Formula	Space group	System	Method	Surface energy [J m-2]
SrZnBi2 intermetallic	I4/mmm, tetragonal	(116) facet	r2SCAN+rVV10	0.66